Simulation summary

When 3-hexyne adsorbed on bare Co(0001) surface (10 Pa gas pressure, 0.84 nm² cell) is calculated with transition-state theory on optB88-vdW//r²SCAN+rVV10 (remark: not checked against measurements), the log10 of the equilibrium fractional coverage by the intact molecule, ignoring reactions (250 °C) is 0.0.
We ran transition-state theory on r²SCAN+rVV10 on bis(cyclopentadienyl)ruthenium adsorbed on a full inhibitor layer of bis(dimethylamino)dimethylsilane (bound by SiMe2(NMe2)2 → SiC4H12N* + C2H6N*; 1.1 per nm²) on bare TiN(100) (1.78 nm² cell, gas at 10 Pa) (remark: not checked against measurements; its electronic state is in doubt; with estimated vibrations) and found that its log10 of the equilibrium fractional coverage by the intact molecule, ignoring reactions (250 °C) is -7.0.